Simulation summary

formula; space group; case; theory; remark; result
Rb2YScS4; P-3m1; (11-20) surface, 7.8 Å film; r2SCAN; -; surface energy γ 0.55 J/m2
V4Cr2Mn3; P-3m1; -; HSEsol; -; DOS within ~0.2 eV of E_F 0.383 states/eV per atom
chalcopyrite ZnGeAs2; I-42d; Rh substituting for Zn, 1 in 8; BEEF-vdW; doubtful: it includes the strain energy of another functional's geometry; ΔE_sub 0.72 eV
Ta2Nb5Pd; I4/mmm; neutral Nb antisite on the Pd site, 32-site supercell; r2SCAN; -; "average outward displacement of the defect's nearest neighbors -0.013 Å; maximum displacement of a host atom from its unrelaxed position 0.013 Å"